Simulation summary

Crystal  Symmetry  Theory  Result
tetragonal LaFe$_{2}$As$_{2}$  I4/mmm, #139  DFT-r2SCAN  magnetic moment 0.0 μB per atom
trigonal Li$_{2}$CdZnP$_{2}$  P3m1, #156  r2SCAN+rVV10  formation energy -0.5 eV per atom
monoclinic Mn$_{3}$(BO$_{3}$)$_{2}$ (manganese orthoborate)  Cc, #9  DFT-HSE06  formation energy -2.2 eV per atom
KPt2Ga3  R-3m  HSE06+D3  theoretical band gap 0.0 eV